Calculated properties

TASK gives S [Cmcm] a reciprocal of the direction-averaged inverse hole effective mass of 1.614 m0.
DFT (r2SCAN) predicts that CsRbCa2Sb2 [P4mm] (remark: doubtful) has a reciprocal of the direction-averaged inverse hole effective mass of 2.769 m0.
optB86b-vdW predicts that Pb2CdS2Se [Imm2] has a reciprocal of the direction-averaged inverse hole effective mass of 0.235 m0.
DFT-PBEsol gives ZrSi5N8 [I-4] (remark: doubtful) a reciprocal of the direction-averaged inverse hole effective mass of 1.602 m0.
rVV10 gives C4H9NO4Se [Pc] (+0.8% (001) biaxial strain) a reciprocal of the direction-averaged inverse hole effective mass of 2.332 m0, an E_strain of 0.088 meV atom⁻¹ and an average in-plane normal stress (+ tensile, − compressive) of 0.191 GPa.
GLLB-SC predicts that Y2SnTe4 [Cm] (at 0.5 GPa) has a reciprocal of the direction-averaged inverse hole effective mass of 0.728 m0.
DFT-PBEsol predicts that Hf2FePdP2 [P-4m2] has a reciprocal of the direction-averaged inverse hole effective mass of 0.847 m0, a modulus of rigidity (Hill average) of 65.45 GPa, a VRH Young's modulus of 174.3 GPa, a stiffness matrix element C11 of 272.2 GPa and a stiffness matrix element C12 of 122.6 GPa.
r2SCAN+D3(BJ) predicts that C4H6N4O3Se2 [P-1] (-0.8% (100) biaxial strain) (remark: doubtful) has a reciprocal of the direction-averaged inverse hole effective mass of 5.908 m0.